compound & space group & theory & result & observed \\
\hline
AlPO4 & P42/m & r2SCAN+rVV10 & D$_{calc}$ 2.84 g/cm3; E$_{hull}$ (compound itself excluded from the hull) 93 meV atom⁻¹; cohesive energy (E$_{coh}$) 5.91 eV per atom & AlPO4 (berlinite, P3121): density = 2.618 g/cm³ (calculated from X-ray cell) \\
Mg$_{2}$Ni$_{2}$H & Cmce & r²SCAN & D$_{calc}$ 4.81 g/cm3; E$_{hull}$ (compound itself excluded from the hull) 67 meV atom⁻¹; cohesive energy (E$_{coh}$) 3.15 eV per atom; electronic DOS g(E$_{F}$) 0.42 per eV per atom & - \\
RhTi4N3 & I4mm & r²SCAN & D$_{calc}$ 6.38 g/cm3; E$_{hull}$ (compound itself excluded from the hull) 85 meV atom⁻¹; cohesive energy (E$_{coh}$) 6.41 eV per atom; electronic DOS g(E$_{F}$) 0.48 per eV per atom & - \\
CuAuCrO$_{5}$ & Pbcm & r2SCAN+U & D$_{calc}$ 5.64 g/cm3; E$_{hull}$ (compound itself excluded from the hull) 35 meV atom⁻¹ & - \\